With PBE-D4, we obtain for Ni(cyanogen)[Pt(CN)4] a SO2 binding strength of 58.8 kJ/mol, a N2O binding strength of 29.2 kJ/mol, a mass density (ρ) of 1.66 g/cm^3 and a restricting pore diameter of 3.8 Å.
With PBE-D4, we obtain for Ni(aminopyrazine)[Pd(CN)4] a SO2 binding strength of 65.8 kJ/mol, a mass density (ρ) of 1.61 g/cm^3, a restricting pore diameter of 4.0 Å and a porosity of 48.4 %.